DFT results

AM05 predicts that SrAlO3 in Pm-3m (+1.5% shear strain between [110] and [001]) has a computed bandgap energy of 0.00 eV.
PBEsol+DMFT gives pyrophanite (MnTiO3) in R-3 a computed bandgap energy of 3.35 eV.
HISS predicts that stannite-type Cu2CdSnTe4 has a computed bandgap energy of 1.14 eV.
r2SCAN meta-GGA predicts that Mg2VO4 in C2/m, monoclinic has a computed bandgap energy of 0.99 eV.